Simulation summary

Compound & System & Functional & Remark & Result \\
\hline
amorphous Al$_{2}$O$_{3}$ on ($\bar{2}$01) β-Ga$_{2}$O$_{3}$ & O atom (bonded to 3 Al at 1.80 to 1.90 Å; 2.9 Å from the defect's centre; 4.5 Å into the amorphous Al2O3 from the interface) at an O vacancy (charge 0; 1.9 Å into the amorphous Al2O3 from the interface) in a stack & PBEsol ΔSCF on HSE06 geometries & atoms' shifts narrowly missed their lab check; one small model of the interface; the glass has partly ordered; includes this model's interface dipole & ΔBE of the O 1s level relative to the mean β-Ga$_{2}$O$_{3}$ line without the defect -0.86 eV; initial-state part of the O 1s shift (relative to the mean line inside the β-Ga2O3 without the defect) -1.45 eV; final-state (screening) part of the O 1s shift (relative to the mean line inside the β-Ga2O3 without the defect) 0.59 eV \\
In on Hf's site near the interface of amorphous HfO2 on amorphous In3GaZn2O8 & 1.2 Å into the amorphous HfO2 from interface 1, at a site bonded to 6 O & HSE06 & one site in one model & net magnetic moment (spin only) in charge state -1 0.00 μ_B; In–O bond length, the shortest bond of the In atom, in charge state -1 2.065 Å; IAO atomic charge of In for the defect in charge state -1 1.20 e \\